Q: What does hybrid DFT (HSE06) give for the (001) surface of K2Na2ThO4 [C2/m] (7.1 Å film)?
A: The CBM depth below vacuum is 0.84 eV.

Task: estimate the r2SCAN+D3(BJ)-ATM result for the (010) surface of ordered InP0.5As0.5 [Cm] (6.3 Å slab).
Answer: CBM depth below vacuum 4.44 eV